DFT results

With r2SCAN meta-GGA, we obtain for ZrRh5As (space group P4/mmm, tetragonal) a number of 4p electrons per arsenic atom in filled states of 3.4 and a DOS-weighted average of E − EF over occupied As 4p states of -4.97 eV.
Calculations on C16H17NO3S2 (space group P-1, triclinic) with r²SCAN+rVV10 yield a convex hull distance ΔE_hull of 191 meV per atom, a cohesive energy of the solid of 4.85 eV per atom and a density of 1.51 g/cc.
Calculations on InHf4N2S (space group P-6m2, hexagonal) with r2SCAN meta-GGA yield a ħω_p (intraband, unscreened) of 4.14 eV, a lowest unscreened intraband plasma energy over electric-field directions of 2.65 eV, a lowest plasmon excitation energy of 17.11 eV, a fraction of incident sunlight absorbed by an opaque specimen of 41 %, a daylight transmission at 10 nm thickness of 25 % and a width of the energy range where the principal components of Re ε differ in sign of 0.00 eV.
With r2SCAN meta-GGA, we obtain for SrPtRuO6 (space group P312, trigonal) a Curie point Tc of 96 K, a mean-field ordering temperature of 129 K, a Curie–Weiss θ of 129 K and a width of the magnon spectrum of 51 meV.